Calculated properties

| Formula | Space group | Theory | Result |
|---|---|---|---|
| BaLa2Mn6Si6 | #139 | r2SCAN | second-order elastic constant C11 155 GPa; second-order elastic constant C12 25.7 GPa; second-order elastic constant C13 37.9 GPa; second-order elastic constant C33 84.1 GPa; second-order elastic constant C44 67.7 GPa; second-order elastic constant C66 55.5 GPa |
| Ca3Zn2Al4 | #12 | r2SCAN | second-order elastic constant C11 107 GPa; second-order elastic constant C12 27.5 GPa; second-order elastic constant C13 20.2 GPa; second-order elastic constant C22 127 GPa; second-order elastic constant C23 27.5 GPa; second-order elastic constant C33 97.1 GPa |
| Fe2MoO4 | #12 | r2SCAN+U | second-order elastic constant C11 252 GPa; second-order elastic constant C12 143 GPa; second-order elastic constant C13 144 GPa; second-order elastic constant C22 275 GPa; second-order elastic constant C23 144 GPa; second-order elastic constant C33 257 GPa |
| Ca4ScS5 | #139 | r2SCAN | second-order elastic constant C11 128 GPa; second-order elastic constant C12 53.3 GPa; second-order elastic constant C13 23.1 GPa; second-order elastic constant C33 152 GPa; second-order elastic constant C44 38.6 GPa; second-order elastic constant C66 66.6 GPa |
| CaAuGe | #62 | r2SCAN | second-order elastic constant C44 54.5 GPa; second-order elastic constant C55 38.0 GPa; second-order elastic constant C66 33.8 GPa |
| Ba2AuSi2 | #12 | r2SCAN | second-order elastic constant C46 4.2 GPa |
| Ba2In3Bi2 | #12 | r2SCAN+rVV10 | second-order elastic constant C46 -1.6 GPa |
| LuPdAs | #189 | r2SCAN | second-order elastic constant C11 175 GPa; second-order elastic constant C12 87.0 GPa; second-order elastic constant C13 88.5 GPa; second-order elastic constant C33 193 GPa; second-order elastic constant C44 62.5 GPa |
| DyMnO3 | Pnma | r2SCAN+U | second-order elastic constant C11 237 GPa; second-order elastic constant C12 156 GPa; second-order elastic constant C13 111 GPa; second-order elastic constant C22 299 GPa; second-order elastic constant C23 129 GPa; second-order elastic constant C33 276 GPa |
| La12Ni6Ag | Im-3 | r2SCAN | second-order elastic constant C11 57.4 GPa; second-order elastic constant C12 27.8 GPa; second-order elastic constant C44 10.1 GPa |
| Sr4CoMn2O9 | #1 | r2SCAN+U | second-order elastic constant C24 1.5 GPa; second-order elastic constant C25 4.8 GPa; second-order elastic constant C26 -1.6 GPa; second-order elastic constant C34 0.0 GPa; second-order elastic constant C35 -5.1 GPa; second-order elastic constant C36 0.6 GPa |
| C5H7N9 | Pc | r2SCAN+rVV10 | second-order elastic constant C11 30.7 GPa; second-order elastic constant C12 18.3 GPa; second-order elastic constant C13 21.1 GPa; second-order elastic constant C22 31.3 GPa; second-order elastic constant C23 16.4 GPa; second-order elastic constant C33 24.5 GPa |
| IrGaGe2 | #63 | r2SCAN | second-order elastic constant C44 85.3 GPa; second-order elastic constant C55 52.8 GPa; second-order elastic constant C66 57.0 GPa |
| Cs2HgB9Se9 | #2 | r2SCAN | second-order elastic constant C44 4.8 GPa; second-order elastic constant C55 8.3 GPa; second-order elastic constant C66 5.1 GPa; second-order elastic constant C14 2.2 GPa; second-order elastic constant C15 -2.3 GPa; second-order elastic constant C16 0.6 GPa |
| Sc4Se2S | #65 | r2SCAN | second-order elastic constant C11 120 GPa; second-order elastic constant C12 37.7 GPa; second-order elastic constant C13 67.6 GPa; second-order elastic constant C22 175 GPa; second-order elastic constant C23 27.8 GPa; second-order elastic constant C33 138 GPa |
| Er8CoGa3 | #186 | r2SCAN | second-order elastic constant C11 111 GPa; second-order elastic constant C12 52.1 GPa; second-order elastic constant C13 43.6 GPa; second-order elastic constant C33 80.8 GPa; second-order elastic constant C44 48.9 GPa |